Q: What does PBE+U give for BaCrB₃O₇ (space group Cmme)?
A: The highest spin moment of any atom is 2.950 Bohr magnetons.